{"formula": "anatase titania", "sg": "I4₁/amd", "case": "titanium-site yttrium adjacent to titanium-site yttrium, charge -1, spin 1/2, about C1 symmetry, nucleus: Ti with 6 O at 1.80 to 2.25 Å, 2.25 Å from the atom with the most spin", "xc": "HSE06", "Np↑ − Np↓ in the atom's PAW sphere [electrons]": -0.002, "Nd↑ − Nd↓ in the atom's PAW sphere [electrons]": -0.009}
{"formula": "clean (101̄0)-oriented AlN surface", "case": "As atom (bonded to 3 H, and to Al of the surface) of intact adsorbed AsH3, coverage 1.08 × 10¹⁴ cm⁻²", "xc": "PBEsol ΔSCF on r²SCAN+rVV10 geometries", "remark": "its lab check passed, but had no case like this; its calibration, in a metal, may not carry over; at best metastable, as a reacted form is lower", "As 3d5/2 core ionization energy (relative to the vacuum level of the surface with no adsorbate, calibrated using one experimental peak) [eV]": 48.34}
{"formula": "oxygen vacancy with added hydrogen near the interface between HfO₂ and (001) silicon", "case": "1.1 Å deep in a-HfO₂ from interface 1 (top (001) surface of Si)", "xc": "TASK", "remark": "one site in one model; a metastable level in HSE06; includes a wider rearrangement of the stack; its depth differs with its charge; the same calculation in HSE06 missed its lab check", "Fermi energy relative to the Si VBM at which charge states 0 and -1 are equally stable [eV]": 0.46}
{"formula": "O vacancy in the near-interface region of SiO₂ on strained Si₀.₇₅Ge₀.₂₅(001) (matched to Si)", "case": "5.7 Å into the amorphous SiO2 from interface 1, total charge 0, reaction: Si-Si + NH3 → Si-NH2 + H-Si", "xc": "RPBE", "remark": "one path at one site in one model; an end point may not be fully relaxed; may include a change elsewhere in the stack; not checked against measurements", "energy of the initial state with respect to the neutral site plus free NH₃ [eV]": 0.21, "energy of the transition state with respect to the neutral site plus free NH₃ [eV]": 2.04, "EFS − E(site⁰) − E(NH₃, gas) [eV]": -0.01}
{"formula": "gas-phase ligand exchange MoH2(EtCp)2 + SiH3N(CH3)2 → MoH(N(CH3)2)(EtCp)2 + SiH4", "xc": "transition-state theory with Eckart tunneling on r²SCAN-D4//ωB97X-D3(BJ)", "remark": "not checked against measurements; part of the path wasn't followed, so the barrier may be higher", "log10(k∞/cm³ molecule⁻¹ s⁻¹) at 100 °C": -46.0, "log10(k∞/cm³ molecule⁻¹ s⁻¹) at 200 °C": -39.9, "log10(k∞/cm³ molecule⁻¹ s⁻¹) at 300 °C": -36.0, "log10(k∞/cm³ molecule⁻¹ s⁻¹) at 400 °C": -33.2}
{"formula": "two-dimensional WSe₂ monolayer", "case": "one impact of a neutral 25 eV Xe atom, incidence along the surface normal, lateral distance 0.51 Å to an Se at the top and 1.48 Å to a W 1.7 Å below the top, slab temperature 0 K", "xc": "r²SCAN molecular dynamics", "remark": "one trajectory, not a mean", "Xe projectile depth at deepest penetration (from the topmost host atom, positive downward) [Å]": -1.02, "shortest distance reached between the projectile and any selenium atom [Å]": 2.00, "shortest distance reached between the projectile and any tungsten atom [Å]": 3.10, "energy of the most energetic Se recoil in the target [eV]": 8.71, "energy of the most energetic W recoil in the target [eV]": 5.29}
{"formula": "hydroxyl-covered (0001) face of hexagonal La₂O₃ with an areal density of 10.0 OH nm⁻²", "case": "reaction O-H* + WF6 → O-WF5* + HF (first ligand exchange), A = 1.20 nm² per surface cell", "xc": "transition-state theory on r²SCAN+rVV10", "remark": "this method missed its lab check on barriers; a higher saddle may lie on the way; a more strongly bound state lies off this path; other bonds change too", "lg(k/s⁻¹), adsorbed state → TS, at 100 °C": -0.9, "lg(k/s⁻¹), adsorbed state → TS, at 200 °C": 1.6, "lg(k/s⁻¹), adsorbed state → TS, at 300 °C": 3.3, "lg(k/s⁻¹), adsorbed state → TS, at 400 °C": 4.4}
{"formula": "clean monoclinic HfO₂(001) surface", "case": "surface O atom (bonded to 2 Hf; accepting an H bond from O; level with the adsorbate-free surface's top heavy atom) beside intact adsorbed H2O2, coverage 0.95 × 10¹⁴ cm⁻²", "xc": "PBEsol ΔSCF on r²SCAN+rVV10 geometries", "remark": "its lab check passed, but had no case like this; the surface is metastable, as it has a lower form; at best metastable, as a reacted form is lower; a bond of the surface opens", "O 1s core ionization energy (relative to the vacuum level of the surface with no adsorbate, calibrated using one experimental peak) [eV]": 535.58, "O 1s chemical shift referenced to the substrate's own O 1s line [eV]": -0.60}
{"formula": "the reaction CH3CH2OH* → CH2CH2OH* + H* on Ru(0001) precovered with 3.1 Me-amd per nm²", "case": "1.59 nm² cell, Me-amd: N,N'-dimethylacetamidinate", "xc": "RPBE//rev-vdW-DF2", "remark": "the reactant is unbound in this method, so this means little", "energy barrier for the surface reaction from the adsorbed initial state [eV]": 1.82}
{"formula": "amorphous Ga-Zn oxide (Ga:Zn = 2:1)", "case": "O atom (bonded to 3 Ga at 1.80 to 2.07 Å), defect-free, quenched sample 5", "xc": "LAK on r²SCAN geometries", "remark": "such values missed their lab check; a learned potential made the glass; the sign means little, as η is near 1", "¹⁷O quadrupole coupling constant (C_Q) [MHz]": 5.47}
{"formula": "cubic cadmium(II) telluride", "case": "cadmium-site rhenium, M_tot = 4 μ_B at q = +1, M_tot = 5 μ_B at q = 0, metastable state at q = +1", "xc": "HSE06 + one-dimensional multiphonon theory", "remark": "from an extrapolated curve; such values missed their lab check badly, and real capture can be far faster", "hole trapping cross-section at room temperature, direct multiphonon mechanism, trap charge 0 before capture [cm²]": 1.3e-15, "hole trapping cross-section at 150 K, direct multiphonon mechanism, trap charge 0 before capture [cm²]": 9.2e-17, "hole trapping cross-section at 450 K, direct multiphonon mechanism, trap charge 0 before capture [cm²]": 3.2e-15, "hole capture coefficient Cp at room temperature by direct multiphonon capture, initial charge state 0 [cm³/s]": 1.7e-08, "apparent activation energy Eσ for hole capture at charge 0, from the cross-section near 300 K [eV]": 0.07}
{"formula": "cuprous iodide (CuI)", "sg": "F4̄3m", "case": "sheared along [1̄1̄2] on (111), cell otherwise free to relax", "xc": "r²SCAN", "shear modulus G at small strain [GPa]": 11.5}
{"formula": "zincite (zinc(II) oxide)", "case": "zinc-site technetium, charge +1, spin 2, about Cs symmetry, nucleus: O with 3 Zn at 1.95 to 2.03 Å and 1 Tc at 2.05 Å, 2.05 Å from the atom with the most spin, mean of 2 alike", "xc": "DD-PBE0 on HSE06 geometries", "¹⁷O A_iso [MHz]": -8.51, "¹⁷O anisotropic hfi parameter (A∥ − a)/2 [MHz]": 1.18, "¹⁷O nuclear quadrupole coupling e²Qq/h [MHz]": 0.91, "Voronoi atomic spin population ρ [electrons]": 0.154}
{"formula": "F occupying the oxygen site in a-InGaZnO₄", "case": "O site originally coordinated by Ga (1.83 Å) and two Zn (1.93, 1.96 Å), EF at the CBM, referenced to ½F₂ and ½O₂", "xc": "HSE06", "remark": "a learned potential made the glass; not checked against measurements; one site in one model; includes a lasting rearrangement of the glass", "ΔEf (charge +1) [eV]": -1.37}
{"formula": "O_i in a-In-Ga-Zn-O (In:Ga:Zn = 1:2:1)", "case": "per-site values, averaged", "xc": "DD-PBE0", "remark": "a learned potential made the glass; not checked against measurements; it may sooner change its charge at most sites; a lower hop is often missed", "lowest single-hop barrier (charge 0, the O-O bond passes to another pair of O) [eV]": 1.65}
{"formula": "scandium trialuminide (Al₃Sc)", "sg": "Pm3̄m", "case": "L12 structure, tension along [111] at a constant negative pressure of −2 GPa, other stresses relaxed, stress and strain taken relative to the hydrostatic state", "xc": "r²SCAN", "stiffness of the softest long-wavelength acoustic mode at a tensile strain of 15% [GPa]": 10.9}
{"formula": "4H-SiC", "sg": "P63mc", "case": "B on C's site next to S on C's site, 4H polytype, charge -1, on the C site with 4 Si at 1.88 to 1.90 Å and the C site with 4 Si at 1.89 Å, atom: S with 4 Si at 2.14 to 2.46 Å, part of the defect", "xc": "PBEsol ΔSCF on r²SCAN geometries", "remark": "such values missed their lab check, which had only other elements", "S 2p core-level shift with respect to S_C in the +2 charge state [eV]": -1.83}
{"formula": "zinc-blende GaSb", "sg": "F-43m", "case": "O on Sb's site, charge -1, O relaxed off the site, no free-carrier scattering, 1e20 defects/cm³", "xc": "r²SCAN + T-matrix and Boltzmann transport", "remark": "this method missed its lab check on dopants that give free carriers; the defect's scattering is probably a little low", "average phonon-defect relaxation rate 1/τ at 0.5 THz, force-constant change only [ns⁻¹]": 0.40, "average phonon-defect relaxation rate 1/τ at 1 THz, force-constant change only [ns⁻¹]": 12, "average phonon-defect relaxation rate 1/τ at 1.5 THz, force-constant change only [ns⁻¹]": 74, "average phonon-defect relaxation rate 1/τ at 2 THz, force-constant change only [ns⁻¹]": 110, "average phonon-defect relaxation rate 1/τ at 3 THz, force-constant change only [ns⁻¹]": 84}
{"formula": "amorphous mixed oxide of indium, gallium and zinc in the atomic proportions 2:3:1", "case": "Ga atom (bonded to 5 O at 1.82 to 2.10 Å), no defects, quench #3", "xc": "LAK on r²SCAN geometries", "remark": "such values missed their lab check; a learned potential made the glass", "C_Q(⁷¹Ga) [MHz]": 17.3}
{"formula": "amorphous mixed oxide of indium, gallium and zinc in the atomic proportions 2:1:2", "case": "O atom (bonded to 3 In and 1 Zn; 2.82 Å from the defect) at an O vacancy holding two H (charge +2; as one H on metal and a hydroxyl; the missing O was bonded to 3 In and 1 Zn; nearest metals Zn at 1.9 Å, In at 2.1 Å, In at 2.2 Å, Ga at 3.7 Å and In at 3.8 Å)", "xc": "HSE06 on r²SCAN geometries", "remark": "such values missed their lab check; a learned potential made the glass", "¹⁷O quadrupole coupling constant (C_Q) [MHz]": -3.53}
{"formula": "SiMe3(NMe2) adsorbed on hydroxylated α-Al2O3(0001), with 5.1 terminal OH and 5.1 bridging OH per nm²", "case": "non-dissociative adsorption, θ = 0.73 nm⁻²", "xc": "HSE06-D3//r²SCAN+rVV10", "remark": "not checked against measurements; a bond of the surface opens", "energy of adsorption, negative when adsorption is favorable [eV]": -0.84}
{"formula": "InAlP2 (P-4m2) with C on 6.25% of the P sites (1.4×10²¹ cm⁻³)", "case": "ordered alloy, periodic array of neutral dopants, at the undoped r2SCAN lattice, no spin-orbit coupling", "xc": "LAK on r²SCAN geometries", "remark": "not checked against measurements", "free-hole count per dopant": 1}
{"formula": "clean (0001) surface of α-quartz SiO₂, reconstructed into siloxane bridges", "case": "N atom (in C3H8N; bonded to 2 C, and to 2 Si of the surface) of the adsorbed product of the step Hf(NEtMe)4 → Hf(NEtMe)3* + NEtMe*, coverage 0.70 × 10¹⁴ cm⁻²", "xc": "PBEsol ΔSCF on r²SCAN+rVV10 geometries", "remark": "not checked against measurements; the product may have lower forms", "nitrogen 1s core-level shift (CLS) from the N site with 2 C and one Hf as nearest neighbours in an isolated Hf(NEtMe)4 molecule [eV]": 3.38}
{"formula": "Ni3Si", "sg": "Pm-3m", "case": "interstitial Cl, most stable site, Cl next to 6 Ni", "xc": "r²SCAN", "Bader charge on Cl [e]": -0.62, "volume of the Cl atom's Bader basin [Å^3]": 11.8}